DFT results

Compound, Symmetry, Case, Functional, Remark, Result
the reaction cyclo[CH2CH2CH2CH2CH]* → cyclo[CH2CH2CH2CHCH]* + H* on Al/Sc-terminated Al3Sc(111), -, -, rev-vdW-DF2, -, "dTS(C-H), breaking bond 1.50 angstrom; imaginary frequency of the transition state (magnitude, rigid slab) 814 cm-1; net adsorbate charge at the transition state from Bader analysis -0.69 e; zero-point energy contribution to the forward activation barrier -0.17 eV"
oxygen incorporated at one Si lattice site 3.1 Å beneath the Si-terminated (111) surface of TiSi2 (C54), -, "axes a < b < c, O relaxes off the site", rev-vdW-DF2, this method missed its lab check on pure metals; the clean surface is partly reconstructed, "substitution energy ΔE_sub (O reservoir: H2O gas minus H2, Si reservoir: solid Si) 1.24 eV; segregation energy ΔE_seg referenced to a like site 4.4 Å beneath the surface (negative values favour this site) -0.34 eV"
freestanding GaN thin film with (10-10) orientation and 2 cation layers derived from the wurtzite structure (P63mc), -, bare, r²SCAN+rVV10, "not checked against measurements; the film left that phase as it relaxed, and what it became depends on the search", mean QTAIM charge of the cations in cation plane 1 from the surface (top and bottom averaged) 1.59 e
a-HfO2 (6.7 OH/nm²), -, "surface O atom (bonded to 2 H and Hf; accepting an H bond from O, donating 2 H bonds to O; 1.5 Å below the adsorbate-free surface's top heavy atom) beside reacted hexafluoroacetylacetone (enol) (split into C5HF6O2 (on Hf) and H (on O)), coverage 0.84 per nm²", r²SCAN on r²SCAN+rVV10 geometries, "one small patch, and a learned potential made the glass; other products may be lower", "Bader atomic charge q(O) in the electronic ground state -1.36 e; Bader charge on core-ionised O, counting the hole's positive charge -0.84 e"
Ca-Hf co-doped wurtzite AlN with 16.7% Ca and 16.7% Hf on the cation sites, -, "(0001) film at +2% biaxial strain, one quasi-random Al32Ca8Hf8N48 cell", r²SCAN, not checked against measurements, cell length a 3.369 angstrom; unit-cell parameter c 5.047 angstrom
Lu-doped rocksalt Ga0.75Sc0.25N with 8.33% of the cation sites substituted, -, "stress-free, one quasi-random Ga32Sc12Lu4N48 cell", HSE06 on r²SCAN+rVV10 geometries, the same calculation in r2SCAN+rVV10 missed its lab check, energy relative to the wurtzite phase 445.0 meV per formula unit
a-SiO2 (4.1 OH/nm²), -, "reaction O-H* + Zr(NMe2)4 → O-Zr(NMe2)3* + HNMe2 (Zr(NMe2)4 = tetrakis(dimethylamido)zirconium) at a full inhibitor layer of (dimethylamino)trimethylsilane (bound by SiMe3(NMe2) + H* → SiC3H9* + C2H7N; 2.8 per nm²), less one molecule per cell,, 1.45 nm² cell, gas at 10 Pa", transition-state theory on ωB97M-V//r²SCAN+rVV10, "not checked against measurements; from a constrained structure, not a true saddle; one patch of a glass that a learned potential made; the slab has a lower form; with estimated vibrations", "log₁₀ of the net reaction rate per surface site (s⁻¹) at 150 °C, side reactions ignored 1.7; log₁₀ of the net reaction rate per surface site (s⁻¹) at 250 °C, side reactions ignored 0.3; log₁₀ of the net reaction rate per surface site (s⁻¹) at 350 °C, side reactions ignored -0.5"
polar orthorhombic (Pca21) HfO2 with Ca on 3.12% of the cation sites and compensating vacancies on 1.56% of the O sites, -, "(001) film at -2% biaxial strain, one quasi-random Hf31CaO63 cell, uniform polarization reversal with the polar and spacer layers swapping roles", HSE06 on r²SCAN+rVV10 geometries, not checked against measurements, polarization switching barrier 74.0 meV per formula unit
insertion channel of the gas-phase SiF2 + SiHCl3 reaction leading to SiHCl2SiClF2, -, -, ωB97X-D3(BJ), -, entropy of the singlet transition state relative to the separated reactants at 298 K and 1 bar -163.1 J/(mol K); ZPVE term in the enthalpy barrier for the singlet channel with respect to infinitely separated reactants 3.8 kJ mol⁻¹
amorphous Si3N4 with 4.3 NH2 and 4.3 NH per nm², -, "reaction N-H* + Hf(NO3)4 → N-Hf(NO3)3* + HNO3 at a full inhibitor layer of acetic acid (bound by AcOH + NH2* → C2H3O2* + NH3; 4.3 per nm²), less one molecule per cell,, 1.16 nm² cell", HSE06-D3(BJ)//r²SCAN+rVV10, not checked against measurements; its edge-sharing tetrahedra may be unusually reactive; one patch of a glass that a learned potential made; the slab has a lower form, "apparent activation energy relative to the separated reactants 0.20 eV; ΔE‡ (from the adsorbed state) 1.35 eV; ΔE‡ shift of the TS level by the inhibitor (inhibited − uninhibited, best site on each) 1.00 eV; energy of the adsorbed products relative to the separated reactants -0.71 eV; reaction energy to the fully separated products, referenced to the separated reactants -0.24 eV"
third transition state in the aqueous cleavage of the Zr-O bond of Zr(OH)3-OZr(OH)3 (a cluster model of ZrO2) by H2O2 (keeping its O-O bond), -, "3 further explicit waters, etchant at 1 mol/L, a path on which the metal first binds the new group; at this point: Zr-O forms and 3 H transfers", ωB97M-V/SMD//B3LYP-D4, -, Zr-O WBO (bond to leaving group) 0.81; q_IAO(central Zr) 1.74 e; IAO-derived partial atomic charge on the O being displaced -0.84 e; Zr-O Wiberg bond order (forming bond) 0.31
gaseous CH3Cl, -, name: chloromethane, r²SCAN-D4//ωB97X-D3(BJ), not checked against measurements, adiabatic electron affinity (AEA) with the anion as a loose complex of fragments 0.34 eV; vertical photodetachment energy of the anion (loosely associated fragments) 3.74 eV
gas-phase dipolar dissociation e⁻ + Au(C2H4) → C2H4⁺ + Au⁻ + e⁻, -, -, PBE0-D3(BJ)//ωB97X-D3(BJ), not checked against measurements, thermodynamic threshold energy at 0 K 8.72 eV
"loss of one H atom from adsorbed CHCHCHCHCHCHCHCH to the Cu(111) surface, leaving CHCHCHCHCHCHCCH* and H*", -, -, harmonic transition-state theory on r²SCAN+rVV10//rev-vdW-DF2, the same calculation in rev-vdW-DF2 missed its lab check on barriers, "log10 k_fwd (s⁻¹) at 200 °C -1.7; log10 k_fwd (s⁻¹) at 300 °C 1.0; log10 k_fwd (s⁻¹) at 400 °C 2.9; common logarithm of the rate constant of the back reaction in s⁻¹ per site, at 300 °C and unit coverages 3.5"
hexagonal La2O3, -, "diffusion of interstitial Ar, path: the lowest for long-range travel within one plane, charge 0", HSE, not checked against measurements, diffusion energy barrier 0.64 eV
otherwise clean Ge(001)-2×1 with its in-plane lattice constant strained by −1.5%, -, "reaction SiH2* → SiH* + H* (decomposition of an adsorbed fragment; the group's H moves to a surface Ge atom that is bonded to its site) bridging neighbouring atoms of two dimers in one row (Ge and Ge), 2.48 nm² cell", r²SCAN+rVV10, -, formed H-Ge bond length in the final state (FS) 1.54 angstrom
uncovered (0001) face of cobalt, -, "surface Co atom (bonded to 9 Co, and to 2 C of the adsorbate; 0.1 Å above the adsorbate-free surface's top heavy atom; one of 2 alike) beside reacted PhSH (split into C6H5S (on Co) and H (on Co)), coverage 1.19 per nm²", PBEsol ΔSCF on r²SCAN+rVV10 geometries, "its lab check passed, but had no case like this; its calibration, in a metal, may not carry over; other products may be lower; about the mean of a spin-split line", "EB(Co 2p3/2) (EF = 0, calibrated to one experimental line) 778.23 eV"
adsorbed Co2(CO)8 on clean CoSi2(111) with a Si–Co–Si triple layer as the outermost layer, -, "coverage 0.91 per nm², intact", r²SCAN+rVV10, "at best metastable, as a reacted form is lower in r2SCAN+rVV10", "deformation energy of the surface 0.17 eV; E(adsorbate in adsorbed geometry) − E(relaxed free adsorbate) 2.78 eV; adsorbate-slab interaction energy, excluding deformation energies -4.14 eV; nonlocal correlation contribution to the adsorption energy (dispersion) -0.75 eV"
amorphous InGaZnO4 (cooled at 3 K/ps), -, "In atom (bonded to 5 O; to 6 O without the defect; 2.52 Å from the defect) at interstitial H (charge -1; as a hydroxyl; nearest metals Ga at 2.4 Å, In at 2.5 Å, In at 2.8 Å, In at 3.2 Å and Zn at 3.3 Å)", r²SCAN, "not checked against measurements; a learned potential made the glass; it may ionize in a larger cell; metals trap two of the electrons, and in HSE06 such forms are almost never as stable as charge +1; includes a lasting rearrangement of the glass; without the cell's charged background, about 0.2 eV higher per unit of positive charge; with the core hole its sign may differ", initial-state indium 1s core-electron binding energy minus its mean value in the film without defects 0.14 eV; initial-state In 1s core-level binding energy shift relative to the same atom in the defect-free structure 0.00 eV
a-InGaZnO (In:Ga:Zn = 1:1:4), -, "O atom (neighbours Ga at 1.86 Å (which has 4 O), Zn at 1.94 Å (4 O), In at 2.21 Å (5 O); 2.61 Å from the defect) at an O vacancy (charge +2; the missing O was bonded to 2 In and 2 Zn; nearest metals Zn at 2.4 Å, In at 2.4 Å, In at 2.4 Å, Zn at 2.9 Å and Zn at 3.4 Å)", r²SCAN ΔSCF, "not checked against measurements; a learned potential made the glass; without the cell's charged background, about 0.2 eV higher per unit of positive charge", O 1s core-level shift (CLS) from the mean O binding energy in the pristine film 0.61 eV
rutile TiO2 with 1 Pb for Ti and 2 Ta for Ti in 8 formula units, -, "lowest arrangement found, stress-free, space group Cm, the ideal rutile cell's axes a ≤ b", GGA-PBEsol, "not checked against measurements; the cell is polar, so this may be a frozen ferroelectric's response; undoped rutile TiO2 comes out much too soft; includes local shifts around the defects", ionic polarization P_ion (nominal charges) 18.8 μC cm⁻²
ZrCu2Zn, "Fm-3m, No. 225", r2SCAN structure, r²SCAN + Boltzmann transport with a constant mean free path, not checked against measurements, "orbital MR (B ⊥ I, Bλ = 100 T nm, three-axis average) 0.94 %; orbital MR (B ⊥ I, Bλ = 1000 T nm, three-axis average) 46 %; relative resistivity change from orbital motion in a longitudinal magnetic field, averaged over three axes at Bℓ = 100 T nm 0.24 %; relative resistivity change from orbital motion in a longitudinal magnetic field, averaged over three axes at Bℓ = 1000 T nm 5.2 %"
aqueous Si(BH3⁻)(SiH3)(OH)-SiH3, -, before any attack on the bond shown by the dash, ωB97M-V/SMD//B3LYP-D4, continuum solvation is poor at so high a charge, Si-Si WBO (bond to leaving group) 0.94; q_IAO(central Si) 0.69 e; IAO-derived partial atomic charge on the Si being displaced 0.30 e; HOMO energy level (E_HOMO) -8.431 eV; LUMO energy (may be a diffuse state) 0.899 eV
(0001) plane of graphite, -, "one impact of a neutral 56 eV Ar atom, incident along the normal, on a line that passes 0.70 Å from C at the top and 0.72 Å from C at the top, slab at 0 K, at the moment of the greatest force on the projectile", RPBE on r²SCAN geometries, "not checked against measurements; one trajectory, not a mean", system potential energy measured from that of the unperturbed target and the free projectile 24.96 eV
Lu6Ni2Ga, "Immm, No. 71", "r2SCAN structure, axes a < b < c", r²SCAN + spin-orbit coupling, -, "a-axis ρ₀λ figure of merit in the constant-mean-free-path approximation 27.1 ×10⁻¹⁶ Ω m²; ρ₀λ product along b (constant mean free path approximation) 37.6 ×10⁻¹⁶ Ω m²; product of bulk resistivity and electron mean free path for current along c, with constant mean free path 51.2 ×10⁻¹⁶ Ω m²; ρλ product (constant mean free path, from the direction-averaged conductivity) 36.2 ×10⁻¹⁶ Ω m²"
4H-SiC, -, "Si self-interstitial, 4H polytype, charge 0, on the Si site with 4 C at 1.89 to 1.90 Å, atom: Si with 4 C at 1.88 to 1.95 Å and 1 Si at 2.40 Å, bonded to the defect's own Si", r²SCAN ΔSCF, such values missed their lab check; the frozen core may make Si's shifts 10 to 20% too large, "Si 2p XPS chemical shift vs. the equivalent site in the defect-free crystal 0.08 eV; Si 2p core-level binding energy shift relative to the average over Si sites in the perfect crystal 0.06 eV; initial-state component of the silicon 2p XPS chemical shift, referenced to the same crystallographic site in the defect-free host 0.23 eV; final-state term of the Si 2p CLS (referenced to the equivalent site in the defect-free bulk) -0.15 eV"
B-Ta2O5, -, substitutional vanadium impurity at the Ta site, HSE, less sure for a partly filled d or f shell; the host's gap is unsure; this method missed its lab check, trap level Et − Ev (0/-1) 2.32 eV; trap depth Ec − Et (0/-1) 2.44 eV; trap level Et − Ev (-1/-2) 3.27 eV; trap depth Ec − Et (-1/-2) 1.49 eV
gaseous InCl2(O2CH), -, -, PBE0-D3(BJ), -, dipole moment 2.20 D; E(HOMO) -9.30 eV; calculated HOMO–LUMO gap 6.99 eV; zero-point vibrational energy (ZPVE) 68.8 kJ mol⁻¹; S°(298 K) 374 J/(mol K); ω of the strongest IR band (harmonic) 1608 cm-1
fcc Al, -, "Pt–vacancy pair, in the lowest form on its migration path", r²SCAN, the same calculation in PBEsol missed its lab check, lowest eigenvalue of the elastic dipole tensor (positive for lattice expansion) -7.1 eV; second-largest principal component of the elastic dipole tensor (positive if the defect expands the lattice) -4.7 eV; largest eigenvalue of the defect force-dipole tensor (positive when the defect expands the lattice) -4.3 eV
gaseous GaMe2(OCH2CF3), -, "name: dimethyl(2,2,2-trifluoroethoxo)gallium", ωB97X-D3(BJ), -, "Hirshfeld charge on Ga 0.56 e; Hirshfeld charge per methyl ligand -0.14 e; Hirshfeld charge on the 2,2,2-trifluoroethoxo ligand -0.30 e"
Si-O cleavage by aqueous HF/HCl in a Si(OSiH3)2(OH)-OSiH3 cluster representing SiO2, -, "3 further explicit waters, etchant at 1 mol/L, its parts already together, associative path", ωB97M-V/C-PCM//B3LYP-D4, this method missed its lab check, "relative Gibbs energy of the post-reaction complex (25 °C, separated reactants as zero) 10.6 kJ mol⁻¹"
the gas-phase reaction WOCl → WCl + O, -, -, RPBE//PBE0-D3(BJ), not checked against measurements, reaction enthalpy at 298 K 735.8 kJ mol⁻¹